{"formula": "Mg_Si defect 2.6 Å beneath the Si/Ti-terminated (0001) surface of Ti5Si3", "xc": "BEEF-vdW on rescaled rev-vdW-DF2 geometries", "remark": "the same calculation in rev-vdW-DF2 missed its lab check on pure metals; run without spin, though it may be magnetic; reference state: run without spin, though it may be magnetic", "ΔE_seg (this site minus the equivalent site at 5.1 Å depth) [eV]": -0.16}